Simulation summary

* MnCoBi2O6 [R3, #146]: r2SCAN+U mass density 8.66 g cm⁻³, energy above the lowest-energy combination of other phases 28 meV per atom
* Si2O3 [R-3c], gap: HSE06, wavelength: 589, thickness: 500: r2SCAN with independent particles and HSE06's gap, where absorption reaches 1 per μm (remark: by direct transitions alone, 0.07 eV above the indirect gap) absorption onset (α = 1 μm⁻¹) 5.75 eV